Simulation summary

HSE06 run on rutile MgF2, Ru(i), each chemical potential set to the energy per atom of the pure element (remark: a lower state may be missing; a hybrid suits this metal reservoir poorly; not checked against measurements) finished: E_f(q = 0, EF = E_VBM) = 8.39 eV, E_f(q = -1, EF = E_VBM) = 16.80 eV, E_f(q = -2, EF = E_VBM) = 25.70 eV
ωB97X-D3(BJ) run on reactant complex of the gas-phase reaction Hf(N(CH3)2)3Cp + HOSiH2OSiH2OH → Hf(OSiH2OSiH2OH)(N(CH3)2)2Cp + HN(CH3)2, singlet; path: direct proton transfer from the second OH; second reactant: a molecular model of a pair of neighbouring silanols; surface modeled: silica finished: Hf-N internuclear distance for the bond broken in going from reactants to products = 2.06 Å, Mayer bond order (MBO) of the Hf–N bond cleaved during the reaction = 1.06, H-O distance (shorter bond that the reaction breaks) = 0.96 Å, H-O Mayer bond order (shorter bond that the reaction breaks) = 0.94, H-O distance (longer bond that the reaction breaks) = 0.97 Å, H-O Mayer bond order (longer bond that the reaction breaks) = 0.89
HISS run on BN (F-43m), vacancy of N, net spin 1 μB at charge 0 and 0 μB at charge -1 (remark: this method missed its lab check) finished: (0/-) CTL above the VBM = 5.22 eV, (0/-) CTL below the CBM = 1.43 eV
PBEsol on HSE06 geometries run on wurtzite AlN, nearest-neighbor Ga(Al)–S(N) pair, charge 0, spin 1/2, about Cs symmetry, nucleus: Al with 4 N at 1.86 to 1.91 Å, 3.31 Å from the atom with the most spin finished: ²⁷Al quadrupolar coupling constant = -2.69 MHz, integrated spin magnetization in the atom's Voronoi volume = 0.013 electrons
r2SCAN+rVV10 run on trigonal SnS2 (#164), 1T, tension along [2-1-10], other stresses relaxed finished: gap between the layers (at 0% tensile strain) = 3.029 Å, gap between the layers (at 1% tensile strain) = 3.023 Å, gap between the layers (at 2.5% tensile strain) = 3.008 Å, gap between the layers (at 5% tensile strain) = 2.972 Å, gap between the layers (at 7.5% tensile strain) = 2.938 Å, gap between the layers (at 10% tensile strain) = 2.902 Å
HSE06 run on beta-Si3N4, Tc(Si), charge 0, spin 1/2, about Cs symmetry, nucleus: Tc with 4 N at 1.87 to 2.02 Å, part of the defect and with the most spin (remark: transition-metal guests' couplings missed their lab check; the orbital term is left out, and may be large) finished: isotropic hyperfine coupling constant a_iso of ⁹⁹Tc = -312 MHz, technetium-99 anisotropic hyperfine coupling b (A∥ = a + 2b) = -128 MHz
DD-PBE0 on HSE06 geometries run on wurtzite GaN, nearest-neighbor Li(Ga)–Mn(Ga) pair, net charge 0, S = 1 spin state, roughly Cs-symmetric finished: total gallium spin population = 0.10 electrons, total lithium spin population = 0.00 electrons, total manganese spin population = 2.05 electrons, total nitrogen spin population = -0.15 electrons
harmonic transition-state theory on RPBE//rev-vdW-DF2 run on the reaction SiF4* → SiF3* + F* on Si-terminated Mo3Si(110) precovered with 14.8 Si per nm², 1.35 nm² cell (remark: the layer has a lower arrangement that the search missed) finished: log10 of the probability of reaction per surface impingement from the gas at 300 °C = -17.2
r²SCAN run on amorphous indium gallium oxide with an atomic In:Ga ratio of 1:5, O atom (bonded to 1 In and 2 Ga; 3.83 Å from the defect) at an O vacancy holding one H (charge +1; as H on metal; the missing O was bonded to 3 Ga; nearest metals Ga at 1.8 Å, Ga at 2.0 Å, Ga at 2.1 Å, Ga at 3.1 Å and Ga at 3.6 Å) (remark: not checked against measurements; a learned potential made the glass; without the cell's charged background, about 0.2 eV higher per unit of positive charge; with the core hole its sign may differ) finished: initial-state O 1s binding energy relative to the average for oxygen in the defect-free film = -0.44 eV, change in the atom's initial-state O 1s binding energy on introducing the defect = -0.01 eV
DD-r2SCAN run on monoclinic HfO2 (P21/c), Ba on Hf's site next to Ta on Hf's site, net spin 1 μB at charge +2 and 0 μB at charge +1 (remark: such barriers missed their lab check, and real ones can be far lower) finished: classical activation energy for electron capture at charge +2, from the CC diagram = 2.39 eV
RPBE ΔSCF on r2SCAN+rVV10 geometries run on bare Al(111) slab, Cl atom (bonded to Al of the surface) of the adsorbed product of the step SiCl4 → SiCl3* + Cl*, adsorbed at a surface density of 0.91 × 10¹⁴ per cm² (remark: its lab check passed, but had no case like this; the product may have lower forms) finished: EB(Cl 2p3/2) (EF = 0, calibrated to one experimental line) = 198.05 eV
RPBE on rescaled r2SCAN geometries run on hexagonal Ru (#194), Al-F complex (substitutional Al and off-center substitutional F on two Ru sites), periodic simulation cell of 96 sites (remark: not checked against measurements; may include binding to the vacancy beside F; the interaction reaches far, so further shells and periodic images may matter; only an order of magnitude, with no vibrational entropy) finished: log₁₀ K_pair at 100 °C (dilute-limit equilibrium ratio of pair concentration to the product of isolated-solute concentrations, all per host atom) = 10.4, log₁₀ K_pair at 400 °C (dilute-limit equilibrium ratio of pair concentration to the product of isolated-solute concentrations, all per host atom) = 6.1